DFT results

Within DFT-HSE06, the (010) surface of monoclinic beryllium zinc telluride Be$_2$ZnTe$_3$ [Cc] (12.2 Å thin film) is found to have an ionization potential of 5.7 eV.